We ran DFT (PBEsol) on LiHgC12 in P6/mmm, #191 (lattice fixed to that of LiZnC12) (remark: doubtful) and found that its mean distance between the mercury site and the 12 closest atoms is 3.592 angstrom. When ReC2 in P6_3/mmc, #194 is calculated with DFT (PBE), the calculated band gap is 0.0 eV. When Hf4S7Se in P3m1 (-1.5% biaxial strain in the (0001) plane) is calculated with PBE+D3(BJ), the m_e* is 0.44 m_0. We ran r2SCAN meta-GGA on Zn5HgS3Te3 in P3m1, #156 and found that its calculated density is 5.552 g/cc, its average nearest-neighbor distance ⟨d_NN⟩ is 2.469 angstrom, its cell length a is 4.132 angstrom, its lattice parameter c is 20.36 angstrom and its mean distance between the zinc site and the 4 closest atoms is 2.534 angstrom. We ran DFT (PBEsol) on Sr5V5Si6 in Cm and found that its N(E) within ~0.4 eV of E_F is 0.578 states/eV per atom. We ran PBE+U on ordered Ba0.25Sr0.75CrO3 in P1, #1 and found that its cell length a is 5.508 angstrom, its unit cell dimension b is 5.508 angstrom and its lattice parameter c is 7.846 angstrom. We ran DFT (PBE) on LaNi2B in P6_222, #180 and found that its mean atomic volume is 15 Å³ per atom. We ran HSE06 hybrid DFT on HgZn4Se4Te in Imm2 and found that its calculated band gap is 1.3 eV. When Hf3PtSi4 in Pm, #6 is calculated with DFT (PBEsol), the E_form is -0.7 eV/atom. We ran DFT-LDA on InGaSeTe in R3m (-3% biaxial strain in the (0001) plane, other dimensions held) and found that its lowest zone-center optical phonon frequency (negative if imaginary) is 41.82 cm⁻¹. When In3AlSb2As2 in C2 (-0.8% biaxial strain in the (100) plane) is calculated with MACE-MPA-0+D3(BJ) (machine-learned potential), the strain energy per atom is 0.638 meV/atom and the average in-plane normal stress (+ tensile, − compressive) is -0.431 GPa. When In2GaAl2Sb5 in Cm (-1.5% biaxial strain in the (001) plane) is calculated with optB88-vdW (remark: doubtful: the gap is so narrow that the bands may be inverted), the m_e* is 0.02 m_0.